{"formula": "Bi2MgTiO6 (bismuth magnesium titanate)", "sg": "R3", "xc": "r2SCAN", "formation energy from the elements [eV/atom]": -2.25}
{"formula": "Sr2GaCrO5", "sg": "Ima2", "xc": "r²SCAN+U", "formation energy from the elements [eV/atom]": -2.72}